Formula  System  Theory  Remark  WF after adsorption [eV]
clean Ru(0001)  adsorbed product of the step N2H4 → NHNH2* + H* (N2H4 dissociates at a bond to H), coverage 0.99 per nm²  r2SCAN on r2SCAN+rVV10 geometries  the product may have lower forms  4.05
bare Mo(110)  intact adsorbed OH, coverage 0.89 per nm²  r2SCAN on r2SCAN+rVV10 geometries  -  4.24